Simulation summary

[r²SCAN+rVV10] HfMoTc (Cmcm): spectral width of the hyperbolic region = 0.00 eV, C* = 1, perceptual lightness L* = 81, redness (a*) = -1, colour coordinate b* = -1, lowest plasma energy Ep over electric-field directions = 4.56 eV
[r2SCAN meta-GGA] Ta2W5 (R-3m): spectral width of the hyperbolic region = 0.00 eV, C* = 4, perceptual lightness L* = 79.4, redness (a*) = 1, colour coordinate b* = 3, lowest plasma energy Ep over electric-field directions = 5.83 eV
[r2SCAN meta-GGA] InSn3 (I4/mmm, No. 139): spectral width of the hyperbolic region = 0.00 eV, C* = 2, perceptual lightness L* = 94, redness (a*) = -2, colour coordinate b* = -1, lowest plasma energy Ep over electric-field directions = 10.05 eV
[r2SCAN meta-GGA] Y4GeSe3 (I4/mmm, No. 139): spectral width of the hyperbolic region = 0.00 eV, C* = 2, perceptual lightness L* = 60, redness (a*) = -1, colour coordinate b* = -1, lowest plasma energy Ep over electric-field directions = 3.92 eV
[r2SCAN meta-GGA] W6Fe7 (R-3m, No. 166): spectral width of the hyperbolic region = 0.00 eV, C* = 3, perceptual lightness L* = 82, redness (a*) = 0.00, colour coordinate b* = 3, intermediate-to-maximum principal plasma frequency ratio = 1
[r²SCAN+rVV10] Heusler ScCu2In (Fm-3m): spectral width of the hyperbolic region = 0.00 eV, C* = 15, perceptual lightness L* = 73, redness (a*) = 6, colour coordinate b* = 13, lowest plasma energy Ep over electric-field directions = 4.97 eV
[r2SCAN meta-GGA] SrNi2Ge (P63/mmc, No. 194): spectral width of the hyperbolic region = 0.88 eV, C* = 4, perceptual lightness L* = 72.4, redness (a*) = 2, colour coordinate b* = -3, lowest plasma energy Ep over electric-field directions = 1.62 eV
[r2SCAN meta-GGA] Ti2Ge (P63/mmc, No. 194): spectral width of the hyperbolic region = 0.00 eV, C* = 5, perceptual lightness L* = 77, redness (a*) = -3, colour coordinate b* = 4, lowest plasma energy Ep over electric-field directions = 1.17 eV
[r2SCAN meta-GGA] Nb2Te (C2/m, No. 12): spectral width of the hyperbolic region = 0.00 eV, C* = 3, perceptual lightness L* = 78, redness (a*) = 1, colour coordinate b* = 3, lowest plasma energy Ep over electric-field directions = 2.39 eV
[r2SCAN meta-GGA] Ta5GaSn2 (I4/mcm, No. 140): spectral width of the hyperbolic region = 0.00 eV, C* = 3, perceptual lightness L* = 76.5, redness (a*) = 2, colour coordinate b* = 2, lowest plasma energy Ep over electric-field directions = 2.59 eV
[r2SCAN meta-GGA] Y2Zr3Si4 (P21/c, No. 14): spectral width of the hyperbolic region = 0.00 eV, C* = 3, perceptual lightness L* = 72, redness (a*) = 1, colour coordinate b* = 3, lowest plasma energy Ep over electric-field directions = 2.10 eV
[r²SCAN+rVV10] La4Te3S (R-3m, No. 166): spectral width of the hyperbolic region = 0.00 eV, C* = 11, perceptual lightness L* = 51, redness (a*) = 6, colour coordinate b* = 10, lowest plasma energy Ep over electric-field directions = 2.46 eV
[r2SCAN meta-GGA] MoCoB (Pnma, No. 62): spectral width of the hyperbolic region = 0.00 eV, C* = 4, perceptual lightness L* = 81.7, redness (a*) = 1, colour coordinate b* = 4, intermediate-to-maximum principal plasma frequency ratio = 0.81
[r2SCAN meta-GGA] TbCuAl (P-62m, No. 189): spectral width of the hyperbolic region = 0.00 eV, C* = 0.0, perceptual lightness L* = 78, redness (a*) = 0.00, colour coordinate b* = 0.0, lowest plasma energy Ep over electric-field directions = 3.20 eV
[r2SCAN meta-GGA] CaPtGe (Pnma, No. 62): spectral width of the hyperbolic region = 0.00 eV, C* = 19, perceptual lightness L* = 76, redness (a*) = 1, colour coordinate b* = 19, lowest plasma energy Ep over electric-field directions = 3.28 eV
[r2SCAN meta-GGA] ZrTiZn2 (Fm-3m, No. 225): spectral width of the hyperbolic region = 0.00 eV, C* = 1, perceptual lightness L* = 79, redness (a*) = -1, colour coordinate b* = 0.0, lowest plasma energy Ep over electric-field directions = 1.70 eV
[r²SCAN+rVV10] Sc2Ni (Fd-3m, No. 227): spectral width of the hyperbolic region = 0.00 eV, C* = 4, perceptual lightness L* = 78, redness (a*) = -2, colour coordinate b* = -4, lowest plasma energy Ep over electric-field directions = 1.30 eV
[r2SCAN meta-GGA] Sc2BiSe (I41/amd, No. 141): spectral width of the hyperbolic region = 0.00 eV, C* = 2, perceptual lightness L* = 68, redness (a*) = -2, colour coordinate b* = 0.0, lowest plasma energy Ep over electric-field directions = 2.96 eV
[r2SCAN meta-GGA] HfNb3C4 (Cmmm, No. 65): spectral width of the hyperbolic region = 0.00 eV, C* = 7, perceptual lightness L* = 67, redness (a*) = 6, colour coordinate b* = 4, lowest plasma energy Ep over electric-field directions = 5.90 eV
[r2SCAN meta-GGA] Ho2MnOs3 (R-3m): spectral width of the hyperbolic region = 0.00 eV, C* = 5, perceptual lightness L* = 83.3, redness (a*) = 0.00, colour coordinate b* = 5, lowest plasma energy Ep over electric-field directions = 2.57 eV
[r2SCAN meta-GGA] KCuMnSe3 (P21/m, No. 11): spectral width of the hyperbolic region = 0.00 eV, C* = 5, perceptual lightness L* = 59, redness (a*) = -5, colour coordinate b* = 0.0, lowest plasma energy Ep over electric-field directions = 0.53 eV
[r2SCAN meta-GGA] Hf3C2As (P63/mmc, No. 194): spectral width of the hyperbolic region = 0.56 eV, C* = 13, perceptual lightness L* = 79, redness (a*) = -5, colour coordinate b* = 11, lowest plasma energy Ep over electric-field directions = 2.13 eV
[r2SCAN meta-GGA] TiCuGeAs (P4/nmm, No. 129): spectral width of the hyperbolic region = 0.00 eV, C* = 1, perceptual lightness L* = 76, redness (a*) = 0.00, colour coordinate b* = -1, lowest plasma energy Ep over electric-field directions = 1.80 eV
[r2SCAN meta-GGA] Y2PtGe (Amm2): spectral width of the hyperbolic region = 0.40 eV, C* = 2, perceptual lightness L* = 76, redness (a*) = 2, colour coordinate b* = 0.0, lowest plasma energy Ep over electric-field directions = 1.48 eV